{"compound": "Al1 Cu1 In4 Se8", "space_group": "P-42m", "method": "DD-r2SCANH", "calculated widest DOS gap near the Fermi level EF [eV]": 1.465, "calculated energy separation between the highest filled and lowest empty states [eV]": 1.465}
{"compound": "Ca1 I1 Te1 Tl1", "system": "2D slab", "method": "HISS", "calculated widest DOS gap near the Fermi level EF [eV]": 3.163, "calculated energy separation between the highest filled and lowest empty states [eV]": 3.163}
{"compound": "calcium titanate-type magnesium aluminate", "system": "Ti-for-Mg substitution, 1 in 6", "method": "PBE0", "calculated widest DOS gap near the Fermi level EF [eV]": 4.270, "calculated energy separation between the highest filled and lowest empty states [eV]": 3.069, "total spin magnetic moment of the cell [μB]": 2, "largest atomic spin magnetic moment [μB]": 1.466}
{"compound": "Fe1 La1 O6 Sn1 Sr1", "space_group": "Pc", "method": "HISS", "remark": "not the ground state", "calculated widest DOS gap near the Fermi level EF [eV]": 4.172, "calculated energy separation between the highest filled and lowest empty states [eV]": 4.172, "largest atomic spin magnetic moment [μB]": 4.247}